Calculated properties

Q: What does B3PW91 give for Cs2CdPbO4 (space group P1)?
A: The computed band gap is 2.2 eV.

Q: What does GGA-PBEsol give for ScGaN2 (space group Cm)?
A: The computed band gap is 0.7 eV.

Q: What does HSE give for Hg7S2Te5 (space group R3m) (at 1.5 GPa)?
A: The computed band gap is 0.0 eV.

Task: estimate the MS2 result for Al3GaO4 (space group C2) ((001)-plane biaxial strain: +2%).
Answer: computed band gap 2.7 eV

Task: estimate the HSE result for InAlS2 (space group C2/c) (on the lattice of InAlSe2).
Answer: computed band gap 1.2 eV

Q: What does HSE03 give for MgSe2 (space group P-3m1)?
A: The computed band gap is 0.0 eV.

Task: estimate the HSE06+D3(BJ) result for C12H10Cl2ZnN2O4 (space group P-1) (on the lattice of C12H10Cl2HgN2O4).
Answer: computed band gap 3.9 eV

Task: estimate the HSE result for TaRhGa (space group Pnma).
Answer: computed band gap 0.0 eV